Simulation summary

formula, method, remark, standard deviation of the defect transition level between charge states 0 and -2 across sites neighbouring voids [eV], standard deviation of the defect transition level between charge states 0 and -1 across sites neighbouring voids [eV]
single O2 molecule in an interstitial position in amorphous 1:2 In-Zn oxide, r2SCAN meta-GGA, "a learned potential made the glass; not checked against measurements, and a related check on crystals missed", 0.20, 0.31